r2SCAN meta-GGA predicts that the (100) surface of Cd4SnS5 in I4/mmm, tetragonal (7.7 Å thin film) has an ionization potential (IP) of 5.14 eV. GGA-PBEsol predicts that Ni5Cu in P4/mmm, tetragonal has a formation enthalpy of 0.02 eV atom⁻¹. HSE06+D3(BJ) predicts that a nanosheet of NbMoS3Se in Pm, monoclinic (layer count 1) (remark: doubtful: it includes the strain energy of another functional's geometry) has a formation enthalpy of -0.90 eV atom⁻¹. r2SCAN meta-GGA gives LaYCoIn in Cmc21, orthorhombic an average distance d_avg from Y to the 2 nearest atoms of 2.781 angstrom.